Computed values

With r²SCAN+rVV10, we obtain for Y2ScSi2 in P4/mbm, tetragonal a net magnetic moment μ of 0.12 μB/atom. Calculations on SrGeS2 in P21/m, monoclinic with r²SCAN yield a net magnetic moment μ of 0.00 μB/atom. Calculations on RhPd3H4 in Pm-3m, cubic with GGA-PBEsol yield a net magnetic moment μ of 0.00 μB/atom. Calculations on niobium tetratelluride in P4/mcc, tetragonal with r²SCAN+rVV10 yield a net magnetic moment μ of 0.00 μB/atom. Calculations on ZnAu2SiO4 in P42/nnm, tetragonal with r²SCAN yield a net magnetic moment μ of 0.00 μB/atom. With r²SCAN, we obtain for Na4SbH in Cmc21, orthorhombic a net magnetic moment μ of 0.00 μB/atom. With r²SCAN, we obtain for PtCdSn in P4/nmm, tetragonal a net magnetic moment μ of 0.00 μB/atom. With r²SCAN, we obtain for LaSbO in P4/nmm, tetragonal a net magnetic moment μ of 0.00 μB/atom. Calculations on bastnäsite-type yttrium fluoride carbonate with r²SCAN yield a net magnetic moment μ of 0.00 μB/atom. With r²SCAN+rVV10, we obtain for La2Pt2I in P63/mmc a net magnetic moment μ of 0.00 μB/atom. Calculations on Rb3InN2 in R-3m, rhombohedral with GGA-PBE yield a net magnetic moment μ of 0.00 μB/atom. Calculations on Ca2(CO3)I2 in P321, trigonal with r²SCAN yield a net magnetic moment μ of 0.00 μB/atom. With r²SCAN+rVV10, we obtain for Li5Sb4 in Immm a net magnetic moment μ of 0.00 μB/atom. Calculations on RaBa3Nb4O14 in P21, monoclinic with r²SCAN yield a net magnetic moment μ of 0.00 μB/atom. With GGA-PBEsol, we obtain for Li2MgIrSi in R3m, rhombohedral a net magnetic moment μ of 0.00 μB/atom. Calculations on Sr2LaP2 in P-3m1, trigonal with optB86b-vdW yield a net magnetic moment μ of 0.00 μB/atom. With r²SCAN, we obtain for Li2PdBe in F-43m, cubic a net magnetic moment μ of 0.00 μB/atom. Calculations on LiLuC in F-43m, cubic with r²SCAN+D4 yield a net magnetic moment μ of 0.00 μB/atom. Calculations on Cs8Hf4AsF21 in P3m1, trigonal with PBE0 yield a net magnetic moment μ of 0.00 μB/atom. Calculations on SrPoF4 in I4/mcm with r²SCAN yield a net magnetic moment μ of 0.00 μB/atom. Calculations on yttrium monochloride in R-3m, rhombohedral with r²SCAN+rVV10 (remark: the magnetic order is undecided) yield a net magnetic moment μ of 0.43 μB/atom. With r²SCAN+rVV10, we obtain for BaMo3Se3 in P63/m a net magnetic moment μ of 0.00 μB/atom. With r²SCAN, we obtain for klockmannite CuSe in P63/mmc a net magnetic moment μ of 0.00 μB/atom. With r²SCAN, we obtain for Li4BaSn4Te7 in P-3m1, trigonal a net magnetic moment μ of 0.00 μB/atom. Calculations on RbAgTe in P63/mmc, hexagonal with r²SCAN+rVV10 yield a net magnetic moment μ of 0.00 μB/atom. With r²SCAN, we obtain for Sr2ZrSi3O10 in P-1 a net magnetic moment μ of 0.00 μB/atom. Calculations on LiSrInN2 in P2/m, monoclinic with r²SCAN yield a net magnetic moment μ of 0.00 μB/atom. Calculations on cobalt ditelluride in C2/m, monoclinic with r²SCAN+rVV10 yield a net magnetic moment μ of 0.00 μB/atom. With HSE, we obtain for PbLa2Se4 in I-42d, tetragonal a net magnetic moment μ of 0.00 μB/atom. Calculations on LaAlSi2 in P-3m1 with r²SCAN yield a net magnetic moment μ of 0.00 μB/atom. Calculations on thortveitite-type manganese(II) diarsenate with r²SCAN+rVV10 yield a net magnetic moment μ of 0.00 μB/atom. With r²SCAN, we obtain for ScZr2Ga2 in P4/mbm a net magnetic moment μ of 0.21 μB/atom.